Computed values

| Compound | System | Theory | Remark | Result |
|---|---|---|---|---|
| a free-standing (11-20) film of 10 cation layers cut from wurtzite (P63mc) ZnO | with 1 HF taken up on each face per 29 Å² cell | r2SCAN+rVV10 | not checked against measurements | surface stress σs parallel to the 5.20 Å side of the cell (+ tensile, − compressive) -0.27 N/m; surface stress τ transverse to the 5.20 Å unit-cell edge (τ > 0 tensile) 0.60 N/m; shear surface stress along the 5.20 Å cell edge (absolute value) 0.01 N/m |
| aluminum nitride (AlN) | substitutional gallium impurity at the aluminum site (Ga_Al), N_defect = 1E+20 cm-3, zero defect charge | HSE06 (partly with r2SCAN force constants) + T-matrix and Boltzmann transport | the same calculation in r2SCAN missed its lab check | average mass-only phonon-defect scattering rate at 2 THz 0.34 ns⁻¹; average mass-only phonon-defect scattering rate at 3 THz 2.2 ns⁻¹; average mass-only phonon-defect scattering rate at 4 THz 11 ns⁻¹; average mass-only phonon-defect scattering rate at 6 THz 150 ns⁻¹; average mass-only phonon-defect scattering rate at 8 THz 59 ns⁻¹; average mass-only phonon-defect scattering rate at 12 THz 53 ns⁻¹ |
| otherwise H-terminated Si(110) | reaction PH3(g) → PH2* + H* (dissociative adsorption) at two bonded surface atoms (bare Ge and bare Ge), surface supercell of 1.25 nm² | transition-state theory on HSE06-D3(BJ)//r2SCAN+rVV10 with a CCSD(T) cluster correction | r2SCAN+rVV10 missed its lab check on barriers | log10(rate/s⁻¹) per free site from the gas at 1 Torr, 400 °C 1.5; log10(rate/s⁻¹) per free site from the gas at 1 Torr, 600 °C 1.7; log10(rate/s⁻¹) per free site from the gas at 1 Torr, 800 °C 1.8; log10(rate/s⁻¹) per free site from the gas at 1 Torr, 1000 °C 2.0; log10 of the surface reaction rate constant in s⁻¹, starting from the adsorbed state, at 400 °C 5.7; log10 of the surface reaction rate constant in s⁻¹, starting from the adsorbed state, at 600 °C 7.3 |
| SiO2 on a Si(110) substrate | Si dangling bond (backed by three Si, a centre of the Pb family) near the interface, Si side, 0.8 Å from interface 2, Fermi level at the top of the Si valence band, w.r.t. H2 molecules | HISS | one site in one model; not checked against measurements | defect formation energy from the H-passivated site, charge state +1 0.92 eV; defect formation energy from the H-passivated site, charge state 0 1.16 eV; defect formation energy from the H-passivated site, charge state -1 2.64 eV |
| polar orthorhombic (Pca21) ZrO2 with Sc on 12.5% of the cation sites and Nb on 12.5% of the cation sites | stress-free, one quasi-random Zr24Sc4Nb4O64 cell, uniform polarization reversal with oxygen crossing the cation planes, through Pbcm | r2SCAN+rVV10 | - | volume per cation site at the transition state 32.62 Å^3; theoretical electronic band gap (at the transition state) 3.5 eV |
| pristine RuAl (110) facet | Cl atom (in Cl3Hf; bonded to Hf; Cl-Hf 2.38 Å) of reacted HfCl4 (split into Cl3Hf (on Al and Ru) and Cl (on Al and Ru)), 1.00 nm⁻² coverage | r2SCAN+rVV10 | other products may be lower | z − z(top heavy atom of the adsorbate-free surface) 2.9 Å |
| SiMe3(NMe2) adsorbed on fluorinated bixbyite Y2O3(111), with 3.1 bridging F per nm² | non-dissociative adsorption, θ = 0.52 nm⁻² | RPBE-D3//r2SCAN+rVV10 | not checked against measurements | adsorption energy, negative when adsorption is favourable -1.14 eV |
| amorphous SiO2 with 4.1 OH per nm² | reaction O-[C3H9Si]* + HfCpCl3 → O-Hf(C5H5)Cl2* + [C3H9Si]Cl (HfCpCl3 = trichloro(cyclopentadienyl)hafnium) at a full inhibitor layer of (dimethylamino)trimethylsilane (bound by SiMe3(NMe2) + H* → SiC3H9* + C2H7N; 2.8 per nm²), less one molecule per cell,, 1.45 nm² cell, gas at 10 Pa | transition-state theory on ωB97M-V//r2SCAN+rVV10 | not checked against measurements; one patch of a glass that a learned potential made; the slab has a lower form; with estimated vibrations | log10 of net reaction events per site per second at 150 °C, disregarding competing reactions -12.4; log10 of net reaction events per site per second at 250 °C, disregarding competing reactions -10.4; log10 of net reaction events per site per second at 350 °C, disregarding competing reactions -9.0 |
| Y-doped antipolar orthorhombic Pbca ZrO2 with 6.25% Y on the cation sites and 1.56% charge-compensating O vacancies on the O sites | epitaxially strained to the (001) plane of the polar phase at +3% biaxial strain, in its own lowest-energy orientation, single Zr30Y2O63 SQS | r2SCAN+rVV10 | - | average Bader charge per Y atom 2.24 e; average Bader charge per Zr atom 2.68 e; average Bader charge per O atom -1.35 e |
| gas-phase dissociation AsMe2⁻ → AsMe⁻ + CH3 | - | ωB97M-V//ωB97X-D3(BJ) | not checked against measurements | energy of dissociation at 0 K 2.48 eV |
| bare Ru(0001) | reaction HfCp2Cl2 → C10H9Cl2Hf* + H* (by C-H scission; HfCp2Cl2 = dichlorobis(cyclopentadienyl)hafnium) at a full inhibitor layer of butanethiol (bound by BuSH → C4H9S* + ½ H2; 5.7 per nm²), 1.57 nm² cell, gas at 10 Pa | transition-state theory on optB88-vdW//r2SCAN+rVV10 | not checked against measurements; a surface atom is drawn up, over an unknown barrier; from a constrained structure, not a true saddle; the inhibitors move aside, over an unknown barrier; with estimated vibrations | log10 of the forward rate constant from the adsorbed state (s⁻¹) at 250 °C -51.7 |
| gas-phase cleavage of the Ni⁺–Br bond in NiBr⁺ to give Ni⁺ and Br | - | ωB97M-V//ωB97X-D3(BJ) | not checked against measurements; includes a large, rough spin-orbit shift; a ground state's spin is unsure | energy of dissociation at 0 K 1.94 eV |
| SiFI3* → SiFI2* + I* on the Si-terminated C54-TiSi2(111) surface | - | harmonic transition-state theory on optB88-vdW//rev-vdW-DF2 | the same calculation in rev-vdW-DF2 missed its lab check on barriers | 200 °C forward rate constant, log10(k/s⁻¹) 11.0; 300 °C forward rate constant, log10(k/s⁻¹) 11.3; 400 °C forward rate constant, log10(k/s⁻¹) 11.5; log10 of the reverse rate constant in s⁻¹ at 300 °C, per site at unit coverages 1.2; log10 γ at 300 °C, γ = reaction probability per gas-surface collision -0.2 |
| interstitial H in amorphous In-Ga-Zn oxide (In:Ga:Zn = 5:1:3) | 168-atom sample no. 2, Fermi level at the conduction band minimum, against ½H2 | DD-PBE0 | a learned potential made the glass; the activation energy is too high, to judge by measurements | sum of the lowest formation energy and the long-range migration barrier, charge +1 0.37 eV |
| the gas-phase abstraction HfI4 + H → HfI3 + HI | - | ωB97M-V//ωB97X-D3(BJ) | this method missed its lab check on activation energies; the saddle lies below the separated products; a lower saddle may exist; part of the path wasn't followed, so the barrier may be higher; strong spin-orbit coupling is left out | transition-state enthalpy at 298 K (relative to the separated reactants, doublet path) 38.6 kJ/mol |
| initially adsorbate-free monoclinic HfO2(-111) after uptake of 6.9 HBr per nm² | removal of one surface atom as HfBr4(g), cell area 1.31 nm² | RPBE//r2SCAN+rVV10 | not checked against measurements; a rebuilt layer, which a real surface needn't reach; an upper bound | removal energy of the most easily removed site found, with surface species providing any ligands 0.50 eV |